DFT results

vacant O site near the junction of Al₂O₃ with the (001) surface of Ge, d = 0.4 Å into a-Al₂O₃ from interface #1, Ge(001) (upper face)/Al₂O₃, site CN = 1 (Al) + 2 (Ge)
functional: HSE06 hybrid DFT
remark: one site in one model; shallow levels aren't counted
stable charge across the gap of Ge: 0.00 e

vacant O site near the junction of GeO₂ with the (110) surface of Ge, distance to interface 1 = 2.0 Å, in a-GeO₂, Ge coordination number 2
functional: TASK
remark: one site in one model; shallow levels aren't counted
stable charge across the gap of Ge: 0.00 e